Simulation summary

[r²SCAN] monoclinic LiTl3O2 (C2/m, #12): volume per atom = 20 Å^3/atom
[HSEsol] triclinic SrMg3Cd8Te12 (P1, #1): calculated band-gap energy (incl. SOC) = 1.71 eV, calculated density = 5.14 g/cc, signed distance to the hull of all other phases (positive above) = 47 meV/atom